r2SCAN meta-GGA run on tetragonal Mg₃ZrIr₄ in P4/mmm finished: NN Mg–Ir separation = 2.70 Å, NN Zr–Ir separation = 2.74 Å
r2SCAN meta-GGA run on BaAuIn2Sn in Imm2 finished: NN Au–In separation = 2.72 Å, NN Au–Sn separation = 2.80 Å, NN Ba–In separation = 3.65 Å
r2SCAN+rVV10 run on MoSb in P4/nmm finished: shortest Mo–Mo distance = 2.66 Å, NN Mo–Sb separation = 2.90 Å
r2SCAN meta-GGA run on cubic MgNbNi₄ in F4̄3m finished: shortest Ni–Ni distance = 2.37 Å, NN Mg–Ni separation = 2.78 Å, NN Nb–Ni separation = 2.78 Å